DFT results

B3LYP-D4/C-PCM with 12 explicit outer waters gives the [TiF(OH)3(H2O)2] species in an aqueous medium (geometry: octahedral, multiplicity: 1) a mean distance from titanium to the coordinated fluorine atoms of 1.890 Å, a mean Ti–O(hydroxo) distance of 1.848 Å, a mean Ti–O(water) bond distance of 2.351 Å, a hydrogen-bond number NHB (donor: solute, acceptor: outer waters) of 7 and a H-bond count with outer waters (solute as acceptor) of 6. B3LYP-D4/C-PCM with 12 explicit outer waters gives the aqueous species TiF2(H2O)4²⁺ (geometry: octahedral, multiplicity: 1) a mean distance from titanium to the coordinated fluorine atoms of 1.793 Å, a mean Ti–O(water) bond distance of 2.026 Å, a hydrogen-bond number NHB (donor: solute, acceptor: outer waters) of 8 and a H-bond count with outer waters (solute as acceptor) of 1. B3LYP-D4/C-PCM with 12 explicit outer waters gives the aqueous species TiF(H2O)5²⁺ (doublet state, octahedral geometry) a mean distance from titanium to the coordinated fluorine atoms of 1.840 Å, a mean Ti–O(water) bond distance of 2.108 Å, a hydrogen-bond number NHB (donor: solute, acceptor: outer waters) of 10 and a H-bond count with outer waters (solute as acceptor) of 0.00. B3LYP-D4/C-PCM with 12 explicit outer waters gives the [TiF3(OH)(H2O)2] species in an aqueous medium (geometry: octahedral, multiplicity: 1) a mean distance from titanium to the coordinated fluorine atoms of 1.845 Å, a mean Ti–O(hydroxo) distance of 1.777 Å, a mean Ti–O(water) bond distance of 2.274 Å, a hydrogen-bond number NHB (donor: solute, acceptor: outer waters) of 5 and a H-bond count with outer waters (solute as acceptor) of 5.